DFT results

Within r2SCAN, L12 FePt₃(111) [Pm3̄m] (remark: on (111), nearest to Pt) is found to have a r2SCAN H₂S* dissociation barrier of 0.07 eV and a transition-state energy ETS for dissociative adsorption of H₂S (r²SCAN) of -0.703 eV.

Within r2SCAN, the (310) surface of W2Ni3Pt4 [C2/m] (remark: on (310), S nearest to W, H to Ni) is found to have a r2SCAN H₂S* dissociation barrier of 0.11 eV and a transition-state energy ETS for dissociative adsorption of H₂S (r²SCAN) of -0.898 eV.

The (0001) surface of NaPd3B [P6/mmm] was studied in r2SCAN (remark: on (0001), next to Pd), where its r2SCAN H₂S* dissociation barrier equals 0.03 eV, its EFS(H₂S dissociation, adjacent fragments, r²SCAN) equals -2.06 eV and its transition-state energy ETS for dissociative adsorption of H₂S (r²SCAN) equals -0.707 eV.

NiPdSi₂(120) [Pmc2₁] was studied in r2SCAN (remark: on the PdSi side of (120), S next to Si, H to Ni), where its r2SCAN H₂S* dissociation barrier equals 0.25 eV, its transition-state energy ETS for dissociative adsorption of H₂S (r²SCAN) equals -0.263 eV and its EFS(H₂S dissociation, adjacent fragments, r²SCAN) equals -1.13 eV.